formula	space group	system	theory	result
tin dioxide	No. 60	on the lattice of TiO2	r2SCAN+rVV10	hole conductivity effective mass (directional harmonic mean) 1.907 m0
GeHfO4	No. 65	-	DFT-PBEsol	εs 20.4